When TaWTi$_{2}$Si$_{4}$ (Pmm2) is calculated with SevenNet-l3i5 (machine-learned potential), the shear modulus (VRH average) is 62.77 GPa, the VRH Young's modulus is 165.4 GPa, the ν$_{H}$ is 0.318, the v$_{L}$ (polycrystal) is 5.485 km s⁻¹, the polycrystalline shear wave velocity is 2.835 km s⁻¹ and the Θ$_{D}$ (elastic) is 381.3 K. We ran DFT-PBEsol on NaCuC$_{2}$ (P4/mmm) and found that its shear modulus (VRH average) is 22.89 GPa, its VRH Young's modulus is 58.95 GPa, its elastic stiffness constant C$_{11}$ is 42.84 GPa, its elastic stiffness constant C$_{12}$ is 14.55 GPa and its elastic stiffness constant C$_{13}$ is 3.32 GPa. When Zn$_{3}$CdSSe$_{2}$Te (P1) is calculated with PET-OMat-S (machine-learned potential), the shear modulus (VRH average) is 23.00 GPa, the VRH Young's modulus is 59.97 GPa, the ω$_{max}$(Γ) of the simulation cell is 269.5 1/cm, the ΔE$_{mix}$ vs. I$\bar{4}$ Zn$_{4}$SSe$_{2}$Te and I$\bar{4}$ Cd$_{4}$SSe$_{2}$Te is 6.837 meV per atom, the ν$_{H}$ is 0.304 and the v$_{L}$ (polycrystal) is 4.006 km s⁻¹. We ran PET-MAD-S 1.6 (machine-learned potential) on LaYSiSe (R3m) and found that its shear modulus (VRH average) is 31.09 GPa, its VRH Young's modulus is 79.25 GPa, its elastic stiffness constant C$_{11}$ is 92.16 GPa, its elastic stiffness constant C$_{12}$ is 31.44 GPa, its elastic stiffness constant C$_{13}$ is 46.27 GPa and its elastic stiffness constant C$_{33}$ is 98.14 GPa.